DFT results

When a neutral F interstitial (F(i)) in In3GaO6 [R3, No. 146] (40-atom cell) is calculated with PBEsol, the largest displacement of a host atom is 0.185 angstrom.

We ran LDA on a neutral Ga self-interstitial (Ga(i)) in GaAl4As5 [Imm2, No. 44] (30-atom cell) and found that its largest displacement of a host atom is 0.182 angstrom.